Computed values

P4O6 (#11) by HSE06 => calculated band gap 4.82 eV